I adsorbed on clean Cu(110), coverage 2.8 nm⁻², reaction 1/2 I2(g) → I(surface), 0.72 nm² supercell / r²SCAN+rVV10 (remark: this method missed its lab check) / mean energy of reaction for building up this coverage from zero -2.31 eV / mean energy of reaction for raising the coverage from 1.4 per nm² to this value -2.36 eV
Si(100)-(2×1) with every dimer capped by one OH and one H, the OH groups aligned on one side of the row, Cl atom (bonded to B; one of 3 alike) of intact adsorbed BCl3, surface coverage 0.85 nm⁻² / HSE06 ΔSCF on r²SCAN+rVV10 geometries (remark: its lab check passed, but had no case like this; at best metastable, as a reacted form is lower) / Cl 2p3/2 XPS peak position on a binding-energy scale zeroed at the adsorbate-free surface's vacuum level and calibrated with one measured line 203.53 eV
α-cristobalite SiO2(101) with 4.9 single silanols per nm², surface O atom (bonded to H and Si, and to Al of the adsorbate; 0.1 Å below the adsorbate-free surface's top heavy atom) beside the adsorbed product of the step O-AlMe2* + NH3 → O-AlMe(NH2)* + CH4 (earlier: AlMe3 monomer binds at O-H and loses Me as CH4), coverage 0.61 per nm² / r²SCAN+rVV10 (remark: the product may have lower forms) / bond distance R(O–H) 0.97 Å / bond distance R(O–Si) 1.69 Å / bond length between surface O and adsorbate Al 1.98 Å
m-HfO$_2$, oxygen–hafnium divacancy, charge -1, spin 1/2, on the O site with 3 Hf at a mean 2.08 Å, about C1 symmetry, nucleus: Hf with 7 O at 2.04 to 2.26 Å, 4.6 Å from the atom with the most spin / DD-PBE0 on HSE06 geometries (remark: this charge is never the stable one; the isotropic part lacks core polarization) / A$_{iso}$(¹⁷⁷Hf) 2.53 MHz / ¹⁷⁷Hf anisotropic hyperfine parameter b (A∥ = a + 2b) 0.74 MHz
amorphous InGaZnO4 (cooled at 3 K/ps), O atom (bonded to 3 In and 1 Ga; 3.81 Å from the defect) at an O vacancy holding one H (charge -1; as H on metal; the missing O was bonded to 3 In; nearest metals In at 1.6 Å, In at 2.1 Å, In at 2.2 Å, Ga at 2.9 Å and Ga at 3.5 Å) / r2SCAN (remark: not checked against measurements; a learned potential made the glass; metals trap two of the electrons, and in HSE06 such forms are almost never as stable as charge +1; without the cell's charged background, about 0.2 eV higher per unit of positive charge; with the core hole its sign may differ) / O 1s XPS binding energy shift (initial-state approximation) referenced to the mean of all O sites in the defect-free film -0.26 eV / initial-state contribution to the O 1s binding energy shift, referenced to the same atom with no defect present -0.25 eV
Si DB backed by three O atoms near the Si$_{0.75}$Ge$_{0.25}$(110)/SiO$_2$ interface, Si$_{0.75}$Ge$_{0.25}$ strained to Si, 4.3 Å from interface 2 on the amorphous SiO$_2$ side / TASK (remark: one site in one model; shallow levels aren't counted) / stable charge state across the Si$_{0.75}$Ge$_{0.25}$ band gap 0.00 e
4H-SiC, In dopant on a C site, 4H polytype, C(h) site, q = -1, no phonon-carrier scattering, directionally averaged / PBEsol (partly with r²SCAN force constants) + T-matrix and Boltzmann transport (remark: the same calculation in r2SCAN missed its lab check on dopants that give free carriers; the defect's scattering is probably a little low; from a small supercell, whose images affect the defect strongly) / defect concentration at which κ$_{latt}$(300 K) is 10% below its defect-free value 1.4e+18 cm⁻³ / defect concentration at which κ$_{latt}$(300 K) is 50% below its defect-free value 3.1e+19 cm⁻³
gas-phase reaction Si(allyl)Cl3 → SiCl3 + allyl / PBE0-D3(BJ) / shortest Si-C distance to the leaving ligand in the reactant 1.859 Å / d$_{max}$(Si-C) to the leaving ligand in the reactant 3.718 Å / total WMBO to the leaving ligand 0.87 / relaxed force constant (1/compliance constant) of the scissile bond 285 N/m / q$_{Bader}$(LG), reactant (LG = leaving group) -0.63 e / ΔE$_{elec}$ for dissociation into unrelaxed fragments 379 kJ/mol
hydroxylated α-Al2O3(0001), with 15.3 bridging OH per nm², B atom (in BCl2; bonded to 2 Cl, and to O of the surface) of the adsorbed product of the step O-H* + BCl3 → O-BCl2* + HCl, coverage 0.73 per nm² / r²SCAN ΔSCF on r²SCAN+rVV10 geometries (remark: its lab check passed, but had no case like this; the product may have lower forms; less sure, as electrons probably drifted into a level that the hole pulls down) / B 1s XPS peak position on a binding-energy scale zeroed at the adsorbate-free surface's vacuum level and calibrated with one measured line 197.56 eV
Cl substituting for Mo at the coincidence interface of tetragonal MoSi2(110) with Si-terminated 3C-SiC(111), area per solute 0.71 nm², supercell with 4:9 surface cells, rotation angle 0.1°, in-plane strains in SiC of -2% and -2.3% / PBEsol (remark: the same calculation in r2SCAN missed its lab check; an idealized interface, with no sites tried inside the SiC; includes a transfer of charge that parted faces wouldn't have) / change in ideal work of separation per segregant atom, Rice-Wang thermodynamic model, segregant on the SiC fracture surface (negative if embrittling) -4.00 eV
NH$_2$/NH-terminated a-Si$_3$N$_4$ (4.3 and 4.3 nm⁻², respectively) versus OH-terminated a-SiO$_2$ (4.1 nm⁻²), initial uptake of tricarbonyl(trimethylenemethane)ruthenium after the inhibitor butanal (100 Pa; a full layer wherever it stays), precursor partial pressure 10 Pa / transition-state theory on r²SCAN+rVV10 (no better than guessing on published processes) (remark: this method missed its lab check on sticking probabilities; first steps on ideal surfaces, not a film's selectivity; one patch of a glass that a learned potential made; the limits are for a further step that takes 1 s or no time; the reference surface relaxed to a lower form; the slab has a lower form; this approach missed its lab check on selectivity) / lower limit of log10(uptake rate on Si$_3$N$_4$ / uptake rate on SiO$_2$) at 150 °C -6.2 / lower limit of log10(uptake rate on Si$_3$N$_4$ / uptake rate on SiO$_2$) at 250 °C -6.6 / lower limit of log10(uptake rate on Si$_3$N$_4$ / uptake rate on SiO$_2$) at 350 °C -5.3 / upper limit of the common logarithm of the ratio of the uptake rate on Si$_3$N$_4$ to that on SiO$_2$ at 150 °C -2.2 / upper limit of the common logarithm of the ratio of the uptake rate on Si$_3$N$_4$ to that on SiO$_2$ at 250 °C 0.0 / upper limit of the common logarithm of the ratio of the uptake rate on Si$_3$N$_4$ to that on SiO$_2$ at 350 °C 2.2
hcp Ca, monocrystalline with (10$\bar{1}$1) top facet, current flow in the plane of that facet and normal to [$\bar{1}$2$\bar{1}$0], zero surface specularity / r²SCAN + a Boltzmann size-effect model / 295 K resistivity of a 5 nm-thick film 23.5 μΩ cm / 295 K resistivity of a 10 nm-thick film 15.9 μΩ cm / 295 K resistivity of a 20 nm-thick film 11.7 μΩ cm